Computed values

According to optB86b-vdW, a 5-layer stack of BN in Ab Ca Bc Cb Ba stacking (stacking sequence read from the bottom up, capital letters denote anions) (remark: not checked against measurements; this method probably binds layers somewhat too strongly) has an interlayer binding energy (per interface) of 25.50 meV/Å².